Simulation summary

monoclinic BaHfAsPO8 [Cm]
functional: HSE06
remark: doubtful
conduction-band effective mass: 0.64 m_0

Sr2CaIn2As4 [C2/m]
functional: MS1
conduction-band effective mass: 0.33 m_0

monoclinic InRhF6 [C2/m], two-dimensional (2D) nanosheet, 3 ML
functional: HSE06+D3
conduction-band effective mass: 1.56 m_0

monoclinic Pb2Ti3O8 [C2/m]
functional: r2SCAN
conduction-band effective mass: 1.43 m_0

monoclinic BaScAuSe3 [P2_1/m]
functional: r2SCAN
conduction-band effective mass: 0.29 m_0

Co8P8Te5Se3 [P1]
functional: HSEsol
conduction-band effective mass: 1.07 m_0

Ge2ZrF8 [C2/m], sheet, 2 layers
functional: rVV10
remark: doubtful
conduction-band effective mass: 2.15 m_0

hexagonal GeI2 [P6_3mc]
functional: r2SCAN+rVV10
conduction-band effective mass: 0.30 m_0

KAuCl2 [P63/mmc]
functional: r2SCAN
conduction-band effective mass: 0.70 m_0

monoclinic Hg4TeSO8 [P2]
functional: r2SCAN+D3(BJ)
conduction-band effective mass: 0.34 m_0

triclinic ordered Ba2CN2BrI0.5Cl0.5 [P1]
functional: PBEsol
remark: doubtful: it relaxed to a cell whose proportions differ from the given one's by over 8%
conduction-band effective mass: 0.46 m_0

trigonal GaSF [P3m1]
functional: HSE06+D3
conduction-band effective mass: 0.27 m_0

MgInSiN3 [Cc]
functional: r2SCAN
conduction-band effective mass: 0.30 m_0

NaLi3H4Se4 [P2]
functional: LDA
conduction-band effective mass: 0.35 m_0

rhombohedral SrI2 [R-3m]
functional: HISS
conduction-band effective mass: 0.62 m_0

triclinic Ca4GeTe3S2 [P1]
functional: TPSS
remark: doubtful
conduction-band effective mass: 0.46 m_0